First-principles data

Calculations on a Zn atom (with a share of the trapped electrons; neighbours O at 1.99, 2.00 and 2.44 Å; nearest metal Zn at 2.41 Å; 1.46 Å from the defect) at an O vacancy with one H 2.9 Å away (charge -1; as H on metal; the missing O was bonded to 1 In and 3 Zn; the metals nearest to the vacant site are Zn at 1.5 Å, Zn at 1.6 Å, Zn at 1.9 Å, In at 2.7 Å and In at 2.9 Å) in indium zinc oxide (amorphous, 1 In per 2 Zn) with DFT-r2SCAN (remark: not checked against measurements; a learned potential made the glass; metals trap two of the electrons, and in HSE06 such forms are almost never as stable as charge +1; without the cell's charged background, about 0.2 eV higher per unit of positive charge; with the core hole its sign may differ) yield an initial-state Zn 1s binding-energy shift (relative to its element's mean in the defect-free film) of 1.37 eV and an initial-state Zn 1s binding-energy shift (relative to the same atom without the defect) of 1.17 eV.
With DFT-r2SCAN, we obtain for a Si dangling bond (Si_3≡Si•) with added Br near the HfO$_2$/Si(001) interface (interface 1 (HfO$_2$ on the upper Si(001) face), 0.6 Å into the Si) (remark: one site in one model; the site was built around H, so may be tight; a lower structure may be missing; not checked against measurements) a binding energy (positive if bound) relative to a free Br atom (charge 0 before and after) of 2.35 eV, a binding energy (positive if bound) relative to a free Br atom (Fermi level at the VBM of Si) of 2.35 eV, a binding energy (positive if bound) relative to a free Br atom (Fermi level at mid-gap of Si) of 2.35 eV and a binding energy (positive if bound) relative to a free Br atom (Fermi level at the CBM of Si) of 2.22 eV.
Calculations on a Si atom (bonded to 2 H and 2 N) of intact adsorbed SiH2(NMe2)2 on amorphous HfO2 with 6.7 OH per nm² (coverage 0.84 per nm²) with PBEsol ΔSCF on r²SCAN+rVV10 geometries (remark: its lab check passed, but had no case like this; one small patch, and a learned potential made the glass) yield a core-level Si 2p3/2 binding energy (from the vacuum level of the adsorbate-free surface, calibrated to one measured line) of 105.75 eV.
Calculations on the etch step SF6(g) → 3 F (each on 1 Al) + SF3 (on 1 N) (SF6 breaking its S-F bond) on clean AlN(10$\bar{1}$0) (0.93 nm² surface cell) with HSE06-D3(BJ)//r²SCAN+rVV10 yield a calculated gap of the thin slab with its surface states (before the step) of 3.89 eV, a highest occupied level of the slab (before the step, relative to vacuum) of -6.34 eV, a lowest unoccupied level of the slab (before the step, relative to vacuum) of -2.45 eV and a calculated gap of the thin slab with its surface states (with the products adsorbed) of 2.02 eV.
Calculations on an aluminum atom occupying a lanthanum lattice site adjacent to an aluminum atom occupying a lanthanum lattice site (AlLa–AlLa) in hexagonal lanthanum oxide [P$\bar{3}$m1, #164] (charge 0, atom: Al with 4 O at 1.77 to 1.86 Å and 1 Al at 2.65 Å, part of the defect) with r²SCAN ΔSCF (remark: such values missed their lab check, which had only other elements) yield a core-level Al 2p binding-energy shift (relative to Al on La's site at charge 0) of 0.37 eV, an initial-state part of the Al 2p shift (relative to Al on La's site at charge 0) of 0.32 eV and a final-state (screening) part of the Al 2p shift (relative to Al on La's site at charge 0) of 0.05 eV.
Calculations on an ordered monolayer of the carboxylic acid C7H5F9O2 (R-COOH → RCOO* + ½ H2, R = 1H,1H,2H,2H-perfluorohexyl) on bare RuAl(110) (2.66 molecules per nm², 1 per cell) with rev-vdW-DF2 (remark: this kind of calculation missed its lab check; r2SCAN+rVV10's magnetism here may be an artefact; such tilts were far too large) yield a tilt of the tails from the surface normal of 63 degrees.
Calculations on MoO$_2$Cl$_2$ on a GaN(0001) slab with 75% as many Cl as top Ga atoms (molecularly adsorbed at 0.95 per nm²) with r²SCAN+rVV10 (remark: distant slab atoms move, so it may depend on the cell's size; the slab has an unscreened polarization field) yield a deformation energy of the surface of 1.08 eV, a deformation energy of the adsorbate of 1.24 eV, an interaction energy of the deformed adsorbate and surface of -3.03 eV, a nonlocal dispersion term of the adsorption energy of -0.46 eV, a zero-point energy change on adsorption of 0.04 eV and a highest harmonic wavenumber of the adsorbate of 1042 cm-1.
Calculations on a sulfur atom occupying an oxygen lattice site adjacent to a sodium atom occupying a zinc lattice site (SO–NaZn) in wurtzite zinc oxide [P6$_3$mc, #186] (charge +1, C1 symmetry, local vibrational mode: the highest of 3 found about its light atoms, mainly a stretch of O-S) with PBEsol at r²SCAN's lattice (remark: its lab check passed, but had no case like this) yield a harmonic wavenumber of 632 cm-1.
Calculations on a silicon-on-nitrogen antisite defect adjacent to a silicon-on-nitrogen antisite defect (SiN–SiN) in β-silicon nitride [P6$_3$/m, #176] (most stable configuration of each charge state) with DD-r²SCAN (remark: the pair may not be bound; not checked against measurements) yield a lowest principal value of the elastic dipole (positive if it expands the crystal) (charge +2, Fermi level at the valence band top) of 12.3 eV, a middle principal value of the elastic dipole (positive if it expands the crystal) (charge +2, Fermi level at the valence band top) of 72.1 eV and a highest principal value of the elastic dipole (positive if it expands the crystal) (charge +2, Fermi level at the valence band top) of 72.1 eV.
Calculations on a potassium atom occupying a silicon lattice site (KSi) in 4H-silicon carbide (4H polytype, quasi-cubic Si site, q = +1, spin moment 2 μ$_B$, defect density 1e20 cm⁻³, without phonon-carrier scattering, isotropic average) with PBEsol (partly with r²SCAN force constants) + T-matrix and Boltzmann transport (remark: the same calculation in r2SCAN missed its lab check on dopants that give free carriers; the defect's scattering is probably a little low; leaves out scattering by the defect's spin or reorientation; from a small supercell, whose images affect the defect strongly) yield a lattice thermal conductivity at 200 K of 174 W/(m K), a lattice thermal conductivity at 400 K of 95.9 W/(m K) and a lattice thermal conductivity at 600 K of 70.6 W/(m K).
Calculations on the reaction Ir(MeCp)(chd)* → Ir(MeCp)* + chd* on Ir(211) precovered with 7.7 O per nm² (1.82 nm² cell, chd: 1,3-cyclohexadiene) with rev-vdW-DF2 (remark: this method missed its lab check on clean surfaces' barriers; the barrier may be far too high, as the path may not begin at the reactant's lowest pose; DFT didn't follow the whole path; it binds differently on the clean surface; the clean surface's value is doubtful) yield an energy of the transition state less that on the clean surface, both relative to the gas of 3.02 eV.
With optB86b-vdW, we obtain for an antiparallel bilayer of GaSe-type AlS on PtS2 midway between AbC AccA and AbC BaaB stacking (sites lettered from the bottom, anions in capitals, strained to a common lattice) (remark: not checked against measurements) an energy relative to AbC AccA stacking of 18.15 meV per unit cell, an interlayer spacing between the facing atomic planes of 3.156 Å and an electrostatic potential step (vacuum above minus below) of 175.0 mV.
With DFT-HSE06, we obtain for substitutional As on the Ga site near the interface of In$_{0.5}$Ga$_{0.5}$As grown pseudomorphically on InP(001) (interface 1, 8.1 Å into In$_{0.5}$Ga$_{0.5}$As, 4×As coordination) (remark: one site in one model; this method missed its lab check) a vertical level above valence band of In0.5Ga0.5As (charge +1 to 0) of 0.58 eV, a relaxation energy after the vertical transition (charge +1 to 0) of 0.13 eV, a vertical level above valence band of In0.5Ga0.5As (charge 0 to +1) of 0.34 eV, a relaxation energy after the vertical transition (charge 0 to +1) of 0.12 eV and a mass-weighted displacement ΔQ between the charge states (+1/0) of 1.9 amu^½ Å.
With r²SCAN ΔSCF on r²SCAN+rVV10 geometries, we obtain for a surface O atom (bonded to 5 Mg, and to Si of the adsorbate; 0.2 Å above the adsorbate-free surface's top heavy atom) beside intact adsorbed Si(OEt)4 on bare MgO(100) (coverage 0.71 per nm²) (remark: its lab check passed, but had no case like this) a core-level O 1s binding energy (from the vacuum level of the adsorbate-free surface, calibrated to one measured line) of 535.68 eV, a core-level O 1s binding-energy shift (relative to the substrate's own line) of 1.81 eV, an initial-state part of the O 1s shift (relative to the substrate's own line) of 1.61 eV and a final-state (screening) part of the O 1s shift (relative to the substrate's own line) of 0.20 eV.
Calculations on a surface Cu atom (bonded to 8 Cu, and to P of the adsorbate; 0.1 Å above the adsorbate-free surface's top heavy atom) beside intact adsorbed PH3 on bare Cu(100) (coverage 0.99 per nm²) with PBEsol ΔSCF on r²SCAN+rVV10 geometries (remark: its lab check passed, but had no case like this) yield a core-level Cu 2p3/2 binding energy (from the Fermi level, calibrated to one measured line) of 933.03 eV and a core-level Cu 2p3/2 binding-energy shift (relative to the substrate's own line) of 0.22 eV.
With r²SCAN+rVV10, we obtain for the reaction Si-O + CH3OH → Si-OCH3 + H-O of one molecule with one Si-O bond in amorphous Si2N2O (at one 1.63 Å bond picked for a low transition state and for a low product, with the attacked Si bonded to 3 O and 1 N, and the leaving O to 2 Si at an angle of 120° to the bond) (remark: a learned potential made the glass; the attacked bond doesn't fully break) a zero-point correction to the transition-state energy (relative to the free gas and the empty glass) of 0.02 eV and a zero-point correction to the reaction energy (from the free gas and the empty glass) of 0.11 eV.
With ωB97M-V//ωB97X-D3(BJ), we obtain for gaseous Nb(iPr)F3 (name: trifluoro(isopropyl)niobium) (remark: not checked against measurements; a ground state's spin is unsure) an adiabatic electron affinity (the anion is rearranged) of 1.03 eV.
With DFT-r2SCAN, we obtain for boron diffusing interstitially in nickel monosilicide [Pnma, #62] (at the highest saddle for in-plane diffusion in (001), B coordinated by 2 Ni and 3 Si, host Si displaced off lattice sites) a shortest B-Ni distance of 1.87 Å, a shortest B-Si distance of 1.90 Å, a distance of B from the nearest ideal Si site (a vacated one) of 0.71 Å and a length of B's hop of 3.34 Å.
With RPBE//rev-vdW-DF2, we obtain for the reaction O2* → 2 O* on Si-terminated HfSi(210) (axes b < c < a) (remark: it probably has a faster way to split; the saddle is mainly another motion than the bond's breaking) an activation barrier from the adsorbed reactant of 0.05 eV and an energy of the transition state relative to the gas-phase reactant of -2.01 eV.
With optB88-vdW on rev-vdW-DF2 geometries, we obtain for an ordered monolayer of the thiol C11H25NS (R-SH → RS* + ½ H2, R = 11-aminoundecyl) on clean W(110) (grafting density 4.04 molecules/nm², 2 per simulation cell) (remark: not checked against measurements) a reaction energy per molecule (from the uncoated surface and the gas, negative if favourable) of -3.64 eV.
With DFT-r2SCAN, we obtain for an O atom (bonded to 2 In and 1 Ga; to 3 In and 1 Ga without the defect; 3.85 Å from the defect) at interstitial H (charge -1; as H on metal; nearest metals Ga at 1.6 Å, In at 2.0 Å, Ga at 2.7 Å, In at 2.7 Å and Ga at 3.3 Å) in amorphous In-Ga oxide (In:Ga = 1:1) (remark: not checked against measurements; a learned potential made the glass; usually not the lowest form at this charge; without the cell's charged background, about 0.2 eV higher per unit of positive charge; with the core hole its sign may differ) an initial-state O 1s binding-energy shift (relative to its element's mean in the defect-free film) of -0.51 eV and an initial-state O 1s binding-energy shift (relative to the same atom without the defect) of -0.14 eV.
Calculations on a Zn atom (bonded to 5 O at 2.01 to 2.39 Å) in indium zinc oxide (amorphous, 2 In per 1 Zn) (quenched, defect-free, sample ID 4) with LAK on r²SCAN geometries (remark: such values missed their lab check; a learned potential made the glass) yield a quadrupole coupling C_Q of ⁶⁷Zn of -10.6 MHz.
Calculations on an O atom (bonded to 1 In and 2 Zn; to 2 In and 2 Zn without the defect; 3.73 Å from the defect) at interstitial H (charge +1; as a hydroxyl; nearest metals In at 2.6 Å, In at 2.6 Å, Zn at 2.7 Å, Zn at 2.7 Å and In at 3.0 Å) in amorphous mixed oxide of indium, gallium and zinc in the atomic proportions 5:1:6 with DFT-r2SCAN (remark: such values missed their lab check; a learned potential made the glass) yield a quadrupole coupling C_Q of ¹⁷O of 6.00 MHz and a field-gradient asymmetry η of 0.08.
With DFT-r2SCAN, we obtain for an N vacancy with added OH near the interface of Si3N4 on the polar faces of GaN (interface 1 (Si$_3$N$_4$ on Ga-polar GaN(0001)), 1.4 Å into the GaN) (remark: one site in one model; the passivant doesn't stay bonded at the defect; includes a wider rearrangement of the stack; not checked against measurements) a binding energy (positive if bound) relative to a free OH radical (charge +2 before and after) of 5.81 eV, a binding energy (positive if bound) relative to a free OH radical (charge +1 before and after) of 3.31 eV, a binding energy (positive if bound) relative to a free OH radical (Fermi level at the VBM of GaN) of 5.67 eV and a binding energy (positive if bound) relative to a free OH radical (Fermi level at mid-gap of GaN) of 4.48 eV.
With DFT-HSE06, we obtain for Cu on Hf's site in HfSiO4 [I41/amd] (charge +1, spin 2, about C1 symmetry, nucleus: O with 1 Si at 1.67 Å and 1 Hf at 2.15 Å, 2.94 Å from the atom with the most spin) (remark: a lower, rearranged state exists) a net p spin on the atom (in its PAW sphere) of 0.612 electrons.
With harmonic transition-state theory on optB88-vdW//rev-vdW-DF2, we obtain for HCHO* → CH$_2$* + O* on ethylbenzene-precovered Mo(110) (1.7 molecules/nm²) (1.75 nm² cell, PhEt: ethylbenzene) (remark: the same calculation in rev-vdW-DF2 missed its lab check on clean surfaces' barriers; the search may have missed a lower arrangement of the layer; any barrier to entering the layer is left out) a log10 of the reaction probability per collision from the gas (300 °C, if the layer doesn't block it) of 0.0.
With DFT-HSE06, we obtain for a zinc atom occupying a gallium lattice site adjacent to an aluminum atom occupying a gallium lattice site (ZnGa–AlGa) in monoclinic gallium oxide (charge 0, spin 1/2, on the Ga site with 4 O at a mean 1.84 Å and the Ga site with 6 O at a mean 2.00 Å, about C1 symmetry, nucleus: Ga with 4 O at 1.83 to 1.87 Å, 3.26 Å from the atom with the most spin) (remark: the isotropic part lacks core polarization) a principal ⁶⁹Ga hyperfine value (smallest in size) of -22.4 MHz, a principal ⁶⁹Ga hyperfine value (middle in size) of -23.8 MHz and a principal ⁶⁹Ga hyperfine value (largest in size) of -24.3 MHz.
Calculations on a Zn atom (with a share of the trapped electrons; neighbours O at 1.97, 2.03 and 2.08 Å; nearest metal Zn at 2.42 Å; 1.64 Å from the defect) at an O vacancy with one H 2.4 Å away (charge -1; as H on metal; the missing O was bonded to 1 In, 1 Ga and 2 Zn; the metals nearest to the vacant site are Zn at 1.5 Å, Zn at 1.6 Å, In at 2.0 Å, Ga at 3.0 Å and Ga at 3.6 Å) in amorphous mixed oxide of indium, gallium and zinc in the atomic proportions 1:1:2 with HSE06 ΔSCF on r²SCAN geometries (remark: not checked against measurements; a learned potential made the glass; it may ionize in a larger cell; metals trap two of the electrons, and in HSE06 such forms are almost never as stable as charge +1; includes a lasting rearrangement of the glass; without the cell's charged background, about 0.2 eV higher per unit of positive charge) yield a core-level Zn 2p binding-energy shift (relative to its element's mean in the defect-free film) of -0.41 eV.
Calculations on the surface step MoI$_4$* + SiI$_3$* → MoI$_3$* + SiI$_4$* at Si-terminated MoSi$_2$(10$\bar{1}$1) in its hexagonal phase with harmonic transition-state theory on RPBE//rev-vdW-DF2 (remark: the surface itself rearranges; an adsorbate has partly split) yield a log10 of the forward rate constant in s⁻¹ (200 °C, per site at unit coverages) of -0.5, a log10 of the forward rate constant in s⁻¹ (300 °C, per site at unit coverages) of 1.8 and a log10 of the forward rate constant in s⁻¹ (400 °C, per site at unit coverages) of 3.5.
Calculations on an SnS-type monolayer of Sn2SSe (Sn and S above, Sn and Se below) (uniform polarization reversal at fixed lattice) with r²SCAN+rVV10 (remark: not checked against measurements) yield a switching barrier of 117.92 meV per 4-atom cell.
With DFT-HSE06, we obtain for Rh on Ti's site in rutile TiO2 [P42/mnm] (charge 0, spin 1/2, about C2h symmetry) a net spin on all the O atoms of 0.35 electrons, a net spin on all the Rh atoms of 0.67 electrons and a net spin on all the Ti atoms of -0.02 electrons.
Calculations on a surface In atom (bonded to 5 O; 3.8 Å below the adsorbate-free surface's top heavy atom) beside the adsorbed product of the step O-H* + O-AlCl2* → (O)2AlCl* + HCl (earlier: AlCl3 monomer binds at O-H and loses Cl as HCl) on amorphous InGaZnO$_4$ with a surface OH density of 6.9 nm⁻² (adsorbed at an areal density of 0.86/nm²) with PBEsol ΔSCF on r²SCAN+rVV10 geometries (remark: its lab check passed, but had no case like this; one small patch, and a learned potential made the glass; the surface is metastable, as it has a lower form; the product may have lower forms) yield a core-level In 3d5/2 binding-energy shift (relative to the substrate's own line) of 0.19 eV.